derived from the RPA on formation and cohesion (on PBEsol's orbitals) gives LaZn2 (Imma) an energy of formation of the compound per atom of zinc at the RPA level of -0.53 eV. derived from the RPA on formation and cohesion (on PBEsol's orbitals) predicts that Pd3Zn4 (R-3m) has an energy of formation of the compound per atom of zinc at the RPA level of -0.89 eV.